HSE06//r2SCAN+rVV10 run on rearranged model of amorphous Ta2O5 with OH termination in which bromine replaces 0.8 OH groups per square nanometer, 1.27 nm² cell (remark: one patch of a glass that a learned potential made; the starting surface has a lower form) finished: E_VBM − E_vac for the upper half of the slab = -7.31 eV, E_LUMO − E_vac for the upper half of the slab = -2.97 eV
r2SCAN run on interface-adjacent O interstitial in the Al2O3/Al0.25Ga0.75N(0001) heterostructure, 5.9 Å into the Al0.25Ga0.75N from interface 1, the Ga face, (0001), of Al0.25Ga0.75N against Al2O3, bonded to 1 Al + 3 Ga at charge +2, bonded to 1 Al + 2 Ga at charge -2 (remark: one site in one model; includes a wider rearrangement of the stack; the defect moves or rebonds away from this site; the same calculation in HSE06 missed its lab check) finished: spacing of the (q/q−1) and (q+1/q) charge transition levels, U_eff = ε(q/q−1) − ε(q+1/q), at q = +1 = 0.01 eV, spacing of the (q/q−1) and (q+1/q) charge transition levels, U_eff = ε(q/q−1) − ε(q+1/q), at q = 0 = 1.65 eV
HSE06 run on zinc-blende InP (F-43m), interstitial Ti, in the lowest form on its migration path (remark: the same calculation in r2SCAN missed its lab check) finished: principal value of the isotropic elastic dipole tensor, P, for q = +4 and E_F = E_VBM (positive = expansive) = 13.4 eV
rev-vdW-DF2 run on Pt(111) (clean surface), ordered monolayer of the thiol C11H25NS (R-SH → RS* + ½ H2, R = 11-aminoundecyl), 5 molecules per nm², 1 per cell (remark: not checked against measurements) finished: average reaction energy per adsorbate (uncoated surface and gas as reference, negative = favourable) = -2.37 eV, ΔE_rxn per unit area (vs uncoated surface + gas, negative if exothermic) = -11.8 eV/nm², work function of the surface without the monolayer = 5.98 eV
B3LYP-D4/C-PCM run on INT2 for Si–O bond cleavage in SiF3-OSi(OH)3 (SiO2 cluster model) by aqueous OH⁻, 1 further explicit water, etchant at 1 mol/L, associative path; at this point: adduct finished: interatomic distance r(Si-O) for the bond to the departing group = 1.711 Å
r2SCAN run on indium zinc oxide (amorphous, 1 In per 3 Zn), 16 O atoms (those within 4 Å of the defect) at an O vacancy holding one H (charge -1; as H on metal; the missing O was bonded to 3 In and 1 Zn; nearest metals Zn at 1.8 Å, In at 1.9 Å, Zn at 2.0 Å, In at 2.8 Å and In at 3.7 Å) (remark: not checked against measurements; a learned potential made the glass; it may ionize in a larger cell; metals trap two of the electrons, and in HSE06 such forms are almost never as stable as charge +1; includes a lasting rearrangement of the glass; without the cell's charged background, about 0.2 eV higher per unit of positive charge) finished: average O 1s XPS binding-energy shift (initial-state approximation, referenced to the same atoms without the defect) = -0.10 eV
LDA run on CuInP2S6-type monolayer of AgLaP2S6, in a form with no polar shift, on its own relaxed lattice (remark: not checked against measurements) finished: total energy minus that of the polar form = 223.20 meV per 10-atom cell
r2SCAN run on amorphous phase of In-Ga-Zn-O with 3:1:1 cation stoichiometry, O atom (neighbours Ga at 1.87 Å (which has 4 O), In at 2.19 Å (5 O), In at 2.26 Å (3 O), In at 2.29 Å (6 O); 2.47 Å from the defect) at an O vacancy with one H 2.7 Å away (charge -1; as H on metal; the missing O was bonded to 2 In and 1 Ga; the metals nearest to the vacant site are In at 1.5 Å, Ga at 1.7 Å, In at 2.9 Å, Zn at 3.2 Å and In at 3.3 Å) (remark: not checked against measurements; a learned potential made the glass; metals trap two of the electrons, and in HSE06 such forms are almost never as stable as charge +1; includes a lasting rearrangement of the glass; without the cell's charged background, about 0.2 eV higher per unit of positive charge; with the core hole its sign may differ) finished: O 1s BE shift (initial state only) vs. mean O BE of the defect-free film = 0.72 eV, initial-state chemical shift of the O 1s XPS binding energy from the same atom's defect-free value = 0.87 eV
HSE06 run on low quartz (SiO2), substitutional Tc on the Si site (TcSi), charge 0, spin 1/2, about C2 symmetry, nucleus: Si with 4 O at 1.61 to 1.62 Å, 3.16 Å from the atom with the most spin, mean of 2 alike (remark: the ground state is unsure; the isotropic part lacks core polarization) finished: ²⁹Si principal hyperfine coupling constant (smallest in magnitude) = -17.3 MHz, ²⁹Si A-tensor principal component of second-largest magnitude = -17.5 MHz, ²⁹Si A-tensor eigenvalue of greatest magnitude = -22.6 MHz
LAK ΔSCF on r2SCAN geometries run on orthorhombic Hf0.5Zr0.5O2 between W(001) electrodes with 6.0 more O per nm², Hf atom (bonded to 6 O at 2.02 to 2.71 Å and 1 N at 2.14 Å; bonded to the added N; 3.0 Å into the orthorhombic Hf0.5Zr0.5O2 from the electrode's outer plane that the polarization points away from) at N on O's site (1.3 Å outside the electrode's outer plane that the polarization points away from) in a stack (remark: atoms' shifts narrowly missed their lab check; one small model of the interface; the stack has a lower, rebuilt form; the oxide's binding energies are probably too high) finished: shift in Hf 4f core-electron binding energy (CEBE) on going from HfF4 gas (vacuum-level zero) to the solid (Fermi-level zero) = -8.81 eV
TASK run on F_i near the a-HfO2/a-InGaZnO4 interface, 5.0 Å into the amorphous InGaZnO4 from interface 2, bonded to 1 In + 1 Zn at charge -1 (remark: one site in one model; shallow levels aren't counted) finished: only stable charge state within the gap of amorphous InGaZnO4 = -1 e
HSE06 run on alpha-Al2O3, complex of substitutional Zr on the Al site and substitutional Ge on the Al site (ZrAl–GeAl), in its lowest form at each charge (remark: not checked against measurements) finished: ΔE^f (q = 0, hydrostatic, ΔV/V_0 = -1.5%) = 489 meV, ΔE^f (q = 0, hydrostatic, ΔV/V_0 = +1.5%) = -476 meV, formation energy at -2% (001) biaxial strain relative to the unstrained crystal, q = 0 = 1154 meV, formation energy at +2% (001) biaxial strain relative to the unstrained crystal, q = 0 = -1100 meV, strain-induced shift in formation energy for charge state q = 0, uniaxial stress along [100], ε = -1% = 198 meV, strain-induced shift in formation energy for charge state q = 0, uniaxial stress along [100], ε = +1% = -197 meV